DFT results

compound, symmetry, functional, remark, result
IrGe2 (331), "Fm-3m, cubic", r2SCAN, -, work function 4.7 eV
KNaMg2Si4O10F2, "C2/m, monoclinic", r2SCAN, -, density 2.90 g/cm3; energy above the convex hull of competing phases -30 meV per atom; cohesive energy per atom 5.79 eV per atom
ordered LiTe0.5S1.5, "P21/c, monoclinic", r2SCAN+rVV10, -, volume per atom 20 Å3/atom
B2 ScMg, Pm-3m, r2SCAN, -, enthalpy of formation 0.0 eV per atom
Fe4Pt, "I4/mmm, tetragonal", r2SCAN, -, calculated VBM–CBM gap 0.0 eV
Zn2V4O9, "C2/c, monoclinic", r2SCAN+U, the magnetic order is undecided, largest local moment 1.47 μB; magnetization 0.00 T; energy by which FM order is favored over the best competing order -5 meV per magnetic atom
NaBiO2, C2/c, r2SCAN, -, density 7.09 g/cm3; energy above the convex hull of competing phases -19 meV per atom; cohesive energy per atom 3.73 eV per atom
RaSbO2Br, Cmcm, the RPA on formation and cohesion (on r2SCAN's orbitals), -, cohesive energy E_coh from ACFDT-RPA 4.22 eV per atom; formation energy E_f at the RPA level -2.183 eV per atom